- MnCu2Ga in P4/mmm, neutral Cu-on-Mn antisite, 32-atom cell: r²SCAN density of states within about 0.4 eV of the Fermi level 0.348 states/eV per atom, spin polarisation near the Fermi level -4.16 %, net spin moment of the cell 3.45 μB, largest spin moment on one atom 3.841 μB
- orthorhombic W2Mo2CrC5 in #38: r²SCAN density of states within about 0.4 eV of the Fermi level 0.213 states/eV per atom
- TiAu8 in I4/mmm, Pt substituting for Au (next to 11 Au and 1 Ti), 1 in 24: PBEsol density of states within about 0.4 eV of the Fermi level 0.692 states/eV per atom
- rhombohedral Ca2Mg3Ga in #166: HSE06 density of states within about 0.4 eV of the Fermi level 0.500 states/eV per atom
- Hf4TaSe10 in C2/m, neutral Cu interstitial, 30-atom cell: r2SCAN+rVV10 (remark: doubtful: the cells may differ in a second way, such as a distortion that only some of them made, so their differences needn't come from the stated change) density of states within about 0.4 eV of the Fermi level 0.210 states/eV per atom
- MoVS3Te in P3m1, I substituting for Te (next to 3 Mo), 25% I: rVV10 density of states within about 0.4 eV of the Fermi level 0.407 states/eV per atom, spin polarisation near the Fermi level -26.44 %, net spin moment of the cell 3.049 μB, largest spin moment on one atom 0.795 μB
- tetragonal LaRh2B2N in #139, O(N) defect, 1 in 5: HSE06 density of states within about 0.4 eV of the Fermi level 0.129 states/eV per atom
- HfNb2Mo in P4/mmm, V substituting for Nb, 1 in 16: r2SCAN+rVV10 density of states within about 0.4 eV of the Fermi level 1.117 states/eV per atom
- Y2PtZn5 in P21/m, Au substituting for Zn (9-fold site), 1 in 20: HSE06 density of states within about 0.4 eV of the Fermi level 0.406 states/eV per atom
- monoclinic ordered Be2Hf0.5Zr0.5 in #12: optB86b-vdW density of states within about 0.4 eV of the Fermi level 0.640 states/eV per atom
- tetragonal Sc4MoAl3 in #139, v(Sc)⁰ defect, 32-atom cell: PBEsol density of states within about 0.4 eV of the Fermi level 0.758 states/eV per atom
- tetragonal CaRuFeP2 in #119, Fe(i)⁰ defect, 25-atom cell: r²SCAN density of states within about 0.4 eV of the Fermi level 0.390 states/eV per atom, spin polarisation near the Fermi level -4.21 %, net spin moment of the cell 1.588 μB, largest spin moment on one atom 1.471 μB
- hexagonal V5P3 in #193, P(V)⁰ defect (8-fold site), 32-atom cell: r2SCAN+D3(BJ) density of states within about 0.4 eV of the Fermi level 0.786 states/eV per atom
- orthorhombic PdPt5Ge3 in #38: r²SCAN density of states within about 0.4 eV of the Fermi level 0.223 states/eV per atom, shear modulus (Hill average) 39.84 GPa, Young's modulus (Hill average) 111.9 GPa, Poisson's ratio (Hill average) 0.404, longitudinal speed of sound in a polycrystal 3.988 km/s, transverse speed of sound in a polycrystal 1.601 km/s
- hexagonal BaAg2Al in #194, Au(Ag) defect, 1 in 16: HISS density of states within about 0.4 eV of the Fermi level 0.449 states/eV per atom
- monoclinic In3AsSb2 in #12, P(Sb) defect (next to 5 In and 1 Sb), 1 in 8: r2SCAN+SOC density of states within about 0.4 eV of the Fermi level 0.350 states/eV per atom
- Cr2GaC MAX phase in P63/mmc, Mg substituting for Ga, 1 in 8: PBEsol density of states within about 0.4 eV of the Fermi level 0.859 states/eV per atom
- trigonal TiPtS3Te in #156: rev-vdW-DF2 density of states within about 0.4 eV of the Fermi level 0.522 states/eV per atom
- tetragonal Ti2FePt2CuAl2 in #115, Li(Cu) defect, 1 in 4: BEEF-vdW density of states within about 0.4 eV of the Fermi level 0.513 states/eV per atom, spin polarisation near the Fermi level 18.38 %, net spin moment of the cell 5.974 μB, largest spin moment on one atom 1.632 μB
- hexagonal Ti3C2As in #194, F(C) defect, 1 in 16: r²SCAN density of states within about 0.4 eV of the Fermi level 0.403 states/eV per atom
- tetragonal TiTaW6 in #123: OFR2 density of states within about 0.4 eV of the Fermi level 0.611 states/eV per atom
- BaIrRhB2 in I-4m2: LDA density of states within about 0.4 eV of the Fermi level 0.265 states/eV per atom
- cubic AuNiBi in #216: r²SCAN density of states within about 0.4 eV of the Fermi level 0.485 states/eV per atom
- D1a WNi4, Mo(W) defect, 16.7% Mo: PBEsol density of states within about 0.4 eV of the Fermi level 1.019 states/eV per atom
- triclinic Zr15C10N2O3 in #2, far pair: MS-PBEl density of states within about 0.4 eV of the Fermi level 0.289 states/eV per atom
- cubic Cu6SnO8 in #225, Sn(Cu)⁰ defect, 30-atom cell: r²SCAN density of states within about 0.4 eV of the Fermi level 0.430 states/eV per atom
- hexagonal Zr6FeSb2 in #189: r2SCAN+SOC density of states within about 0.4 eV of the Fermi level 0.902 states/eV per atom
- tetragonal BaAl2Ge2 in #139, Si(Ge) defect, 1 in 10: PBEsol density of states within about 0.4 eV of the Fermi level 0.248 states/eV per atom
- tetragonal Ba2Au4AlGe3 in #115: PBEsol density of states within about 0.4 eV of the Fermi level 0.459 states/eV per atom
- orthorhombic Au5Cu3 in #65: HSE06 density of states within about 0.4 eV of the Fermi level 0.238 states/eV per atom
- triclinic LaAu10Ag2 in #2, Li(Ag) defect, 1 in 4: r²SCAN density of states within about 0.4 eV of the Fermi level 0.279 states/eV per atom
- tetragonal Ti2NbRh3 in #123, v(Nb)⁰ defect, 24-atom cell: HSE06 density of states within about 0.4 eV of the Fermi level 0.536 states/eV per atom